Computed values

Hg2Sn2STe2Se [Pm]
functional: r2SCAN+rVV10
average nearest-neighbor distance at the 3-coordinate Hg site: 2.960 Å